DFT results

r2SCAN gives NbGe2 (space group P6222) a Nb 4d projected DOS at the Fermi level (states/eV per Nb atom) of 0.99, a Ge 4s projected DOS at the Fermi level (states/eV per Ge atom) of 0.033 and a Ge 4p projected DOS at the Fermi level (states/eV per Ge atom) of 0.16.